| Formula | Space group | Method | Result |
|---|---|---|---|
| monoclinic PbN₃Br | P2₁/m | DFT (PBEsol) | lowest ω_opt(Γ) (< 0 if imaginary) 28.14 cm^-1; average high-frequency dielectric constant 5.963; absorption edge at α = 10 μm⁻¹ 2.924 eV; reflectance (589 nm) 24.05 %; real part of the complex refractive index at 589 nm 2.925; Im(ñ) at 589 nm 0.000 |
| monoclinic Hg₃AsI₃ | Pm | DFT (PBEsol) | lowest ω_opt(Γ) (< 0 if imaginary) 18.22 cm^-1 |